Calculated properties

Q: What does r²SCAN+rVV10 give for the ligand transfer F* + AlCl(CH3)2 → CH3* + AlFCl(CH3), which hands CH3 to a top Si atom (originally bonded to 3 O and 1 F) on amorphous SiO2 with 4.1 F per nm² (1.45 nm² cell) (remark: one patch of a glass that a learned potential made)?
A: The carbon-silicon distance in the transition-state geometry, for the bond that forms is 2.10 Å, the aluminum-fluorine distance in the transition-state geometry, for the bond that forms is 1.80 Å, the aluminum-carbon distance in the transition-state geometry, for the bond that breaks is 2.12 Å, the fluorine-silicon distance in the transition-state geometry, for the bond that breaks is 1.80 Å and the lower bound on ν‡, the imaginary frequency at the saddle point is 37 1/cm.

Task: estimate the DFT-PBEsol result for wurtzite Al0.75Sc0.25N with Zn on 8.33% of the cation sites and O on 8.33% of the anion sites (zero external stress, random alloy modelled by one Al32Sc12Zn4N44O4 SQS).
Answer: c-axis longitudinal speed of sound under open-circuit conditions 8.55 km/s

Q: What does HISS give for O vacancy close to the Si(001)/Al2O3 interface (3.8 Å inside the a-Al2O3 layer, measured from interface 2 at the lower Si (001) face, site with 3 Al neighbours) (remark: one site in one model; includes a wider rearrangement of the stack; not converged with the cell's size; an unsure charge correction; a lower structure may be missing; the same calculation in HSE06 missed its lab check)?
A: The effective Hubbard correlation energy U of the defect at charge +1 is -0.81 eV.

Q: What does transition-state theory on optB88-vdW//r²SCAN+rVV10 give for the reaction Hhfac → C5HF6O2* + H* (by C-H scission; Hhfac = hexafluoroacetylacetone (enol)) on W (110), bare (10 Pa gas pressure, 1.13 nm² cell) (remark: r2SCAN+rVV10 missed its lab check on sticking probabilities; with estimated vibrations)?
A: The log10 of the surface reaction rate constant relative to the adsorbed state, k in s⁻¹, T = 250 °C is 2.5.

Q: What does HSE06 on r²SCAN geometries give for an O atom (bonded to 2 In and 1 Ga; 2.70 Å from the defect) at interstitial H (charge +1; as a hydroxyl; nearest metals Ga at 2.4 Å, In at 2.7 Å, In at 2.7 Å, Ga at 2.9 Å and Ga at 3.1 Å) in amorphous In-Ga-Zn oxide (In:Ga:Zn = 4:1:1) (remark: such values missed their lab check; a learned potential made the glass)?
A: The ¹⁷O QCC (C_Q) is 5.10 MHz.

Q: What does PBEsol on r²SCAN+rVV10 geometries give for an unsupported 6-cation-layer slab model of the rutile (P42/mnm) SnO2 (100) surface (2×1 cell, with 1 × (O replaced by 2 Cl) on each face per 30 Å² cell) (remark: not checked against measurements)?
A: The surface formation energy (mean of both faces, relative to the crystal and free HCl and H2O at 0 K) is 0.64 J/m2, the energy relative to the bulk rutile (P42/mnm) phase and free HCl and H2O at 0 K is 201.9 meV per cation, the reaction energy relative to the bare film per O replaced by 2 Cl, consuming HCl and releasing H2O (negative if favorable) is -1.193 eV and the absolute electrostatic potential energy difference between the vacuum regions on either side of the slab is 0.00 eV.

Q: What does scalar-relativistic ωB97M-V give for an isolated neutral Te–Ba atom pair (lowest state found, E(AB) − E(A) − E(B)) (remark: not checked against measurements)?
A: The potential energy of interaction with the atoms 0.8 Å apart is 800.8 eV, the potential energy of interaction with the atoms 0.9 Å apart is 516.0 eV, the potential energy of interaction with the atoms 1 Å apart is 338.4 eV, the potential energy of interaction with the atoms 1.1 Å apart is 228.7 eV, the potential energy of interaction with the atoms 1.2 Å apart is 158.8 eV and the potential energy of interaction with the atoms 1.3 Å apart is 112.1 eV.

Q: What does r²SCAN + dilute-defect thermodynamics give for orthorhombic iridium monosilicide (Pnma) (Ir-rich by 0.2 at.%) (remark: this method missed its lab check on diffusion in compounds; the perfect crystal would probably distort at 0 K; a lower path may exist; the crystal distorts easily, so it may depend on the cell; may not be converged with the cell's size)?
A: The effective activation energy of Ir vacancy diffusion along the c axis at 300 °C (formation + migration) is 5.84 eV, the effective activation energy of Si vacancy diffusion along the c axis at 300 °C (formation + migration) is 2.49 eV, the total effective activation energy Q_c for diffusion parallel to the c axis by the Ir antisite/vacancy defect pair at 300 °C, sum of formation and migration terms is 2.10 eV, the total effective activation energy Q_c for diffusion parallel to the c axis by the Si antisite/vacancy defect pair at 300 °C, sum of formation and migration terms is 11.07 eV, the effective activation energy for divacancy-mediated diffusion along the c axis at 300 °C (formation + migration) is 5.15 eV and the effective activation energy of Ir interstitial diffusion along the c axis at 300 °C (formation + migration) is 3.21 eV.

Q: What does RPBE//rev-vdW-DF2 give for *SiH2I2 → *SiHI2 + *H on NiSi2(111) (Si-terminated)?
A: The apparent activation barrier, referenced to the gas-phase reactant is 1.01 eV.

Q: What does ωB97M-V/SMD//B3LYP-D4 give for the aqueous oxidation of the Si-C bond of Si(OH)3-CH2SiH3 (a cluster model of SiC or SiCO) by H2O2 (extra explicit H2O: 3, etchant: 1 mol/L, reaction type: multistep oxidation) (remark: this method missed its lab check)?
A: The gas-phase electronic contribution to ΔG‡ at 25 °C is 68.0 kJ mol⁻¹, the continuum solvation contribution to the Gibbs energy of activation at 25 °C is 38.9 kJ mol⁻¹, the ΔZPE‡ at 25 °C is 2.4 kJ mol⁻¹, the thermal enthalpy correction to ΔG‡ (excluding ZPE) at 25 °C is -2.2 kJ mol⁻¹ and the −TΔS contribution to ΔG‡ at 25 °C is 57.2 kJ mol⁻¹.

Q: What does r²SCAN+rVV10 give for one CO molecule in hydrogenated amorphous silicon carbon nitride (SiCN:H) with 39 at.% H (model composition Si36N22C28H54) (at one cell's bottleneck, in a ring of 12 Si, 5 C and 7 N atoms, centred 1.38 Å from the nearest atom of the undisturbed glass, closest contact C to H 2.02 Å) (remark: not checked against measurements; the glass is a bond-switching model; for the intact gas, which may also react with the glass)?
A: The permeation energy barrier ΔE_perm (top of the easiest pathway through the glass, with the free gas as zero) is 1.31 eV, the E_a for diffusion (highest transition state on the easiest route through the glass vs. the most stable site) is 1.68 eV and the ZPE-corrected minus uncorrected permeation barrier is 0.05 eV.

Q: What does rev-vdW-DF2 give for solid Mg2(thd)2(dmamp)2 (molecular crystal, space group P-1, 1 formula unit per primitive cell)?
A: The mean bond length ⟨d(Mg–O)⟩ is 1.993 Å, the mean bond length ⟨d(Mg–N)⟩ is 2.254 Å, the mean bridged Mg-Mg distance is 3.040 Å, the closest approach of hydrogen atoms in different molecules is 2.25 Å, the closest approach of carbon atoms in different molecules is 3.43 Å and the shortest non-bonded C...H distance between molecules is 2.91 Å.

Q: What does PBEsol on HSE06 geometries give for a nitrogen self-interstitial (N_i) in wurtzite aluminum nitride (charge +1, spin 1, about Cs symmetry, nucleus: Al with 4 N at 1.84 to 1.90 Å, 1.9 Å from the atom with the most spin)?
A: The ²⁷Al quadrupolar coupling constant is 12.3 MHz and the spin density integrated over the atom's Voronoi cell is 0.033 electrons.

Task: estimate the DFT-PBEsol result for the oxygen vacancy adjacent to oxygen-site fluorine (V_O–F_O) in orthorhombic hafnia (Pca21) (at the energy minimum of the migration path) (remark: the pair may not be bound; a rival form or path lies close; not checked against measurements).
Answer: relaxation volume in charge state +3 with the Fermi level at the valence band maximum 2.0 Å3 and relaxation volume (charge state +3, electron reservoir at the CBM) 7.4 Å3

Q: What does PBEsol ΔSCF on r²SCAN+rVV10 geometries give for a C atom (bonded to H, C and S; one of 2 alike) of gaseous thiophene (isolated molecule)?
A: The C 1s XPS binding energy on the vacuum scale with single-line experimental calibration is 290.82 eV and the C 1s chemical shift referenced to the carbon atom bonded to 4 H in the free CH4 molecule is -0.02 eV.

Task: estimate the DFT-r2SCAN result for an O atom (neighbours Ga at 1.91 Å (which has 4 O), Ga at 2.01 Å (4 O), Zn at 2.07 Å (5 O), In at 2.16 Å (5 O); 2.56 Å from the defect) at an O vacancy holding one H (charge +1; as H on metal; the missing O was bonded to 3 In and 1 Ga; nearest metals Ga at 1.9 Å, In at 2.2 Å, In at 2.4 Å, In at 2.6 Å and Ga at 3.6 Å) in amorphous InGaZnO4 (remark: such values missed their lab check; a learned potential made the glass).
Answer: ¹⁷O QCC (C_Q) -1.97 MHz and η_Q 0.72